| Crystal | Space group | Functional | abs. cross section per particle volume (small sphere in water, 400–700 nm) [μm²/μm³] | abs. cross section per particle volume (small sphere in water, 700–1350 nm) [μm²/μm³] |
|---|---|---|---|---|
| orthorhombic YbPtIn4 intermetallic | Cmcm | r²SCAN | 14 | 4.3 |
| La4IrCu | P21/m | r²SCAN | 22 | 4.4 |
| Sr3Nb4O12 | Im-3 | r²SCAN | 1.5 | 42 |
| monoclinic Mg8PtGa2 intermetallic | C2/m | r²SCAN | 9.9 | 3.3 |
| orthorhombic Rh2GeSb | Pmc2_1 | r²SCAN | 11 | 3.2 |
| monoclinic ordered Hf2In0.5Al0.5 | C2/m | r²SCAN | 13 | 4.9 |
| rhombohedral calcium aluminum germanide Ca2Al3Ge | R-3m | r²SCAN | 15 | 4.2 |
| orthorhombic CaRhZn2Ga intermetallic | Imm2 | r²SCAN | 24 | 5.0 |